Computed values

MACE-MPA-0 (machine-learned potential) predicts that Ni2Ge (P4/nmm) (+2% biaxial strain in the (001) plane) has an elastic strain energy of 6.924 meV atom⁻¹ and an average in-plane normal stress (+ tensile, − compressive) of 4.249 GPa. PBEsol+DMFT predicts that MnPt2Ni3 (Pmmm) (at 8 GPa) has a maximum dynamically screened moment of a d shell in the paramagnetic state of 3.293 Bohr magnetons and an instantaneous d-shell moment (maximum over sites) of 3.515 Bohr magnetons.